Simulation summary

## GeSiF6(10-1) slab (space group C2/c, #15)
r2SCAN+rVV10 results
surface energy: 0.4 J/m²

## HfBa2O4(001) slab (space group I4/mmm, #139)
r2SCAN results
surface energy: 0.6 J/m²